At the HISS level, In_P near the interface of pseudomorphic In0.5Ga0.5As on InP(001) (distance from interface 1 into InP = 2.1 Å, 4 bonds to In) (remark: one site in one model; shallow levels aren't counted) shows a stable charge state q at EF = EV (In0.5Ga0.5As) of 1 e and a stable charge state at the CBM of In0.5Ga0.5As of -1 e.